First-principles data

interstitial H in amorphous In-Ga-Zn oxide (In:Ga:Zn = 5:1:3) (charge -1, as a hydroxyl whose O is bonded to Zn at 2.07 Å, In at 2.19 Å, In at 2.29 Å, with the next O 1.81 Å from H) was studied in r2SCAN meta-GGA (remark: a learned potential made the glass; this method's wavenumbers just missed their lab check), where its harmonic O-H stretching frequency equals 3300 cm^-1, its O-H bond length equals 0.987 Å and its Bader net charge on hydrogen equals 0.61 e.